DFT results

Task: estimate the r2SCAN+rVV10 result for the reaction Nb-O + NH3 → Nb-NH2 + H-O of one molecule with one Nb-O bond in amorphous phase of Nb$_2$O$_5$ (attack on Nb bonded to 5 O, cleaving one typical 2.01 Å bond to O that links 3 Nb, at 105° and 124° to that bond) (remark: this method missed its lab check on reaction energies; a learned potential made the glass; other bonds change too; the search is unsure in glasses with a metal).
Answer: free energy of reaction (each gas at 1 bar, 25 °C) 0.95 eV, free energy of reaction (each gas at 1 bar, 400 °C) 1.61 eV and free energy of reaction (each gas at 1 bar, 900 °C) 2.44 eV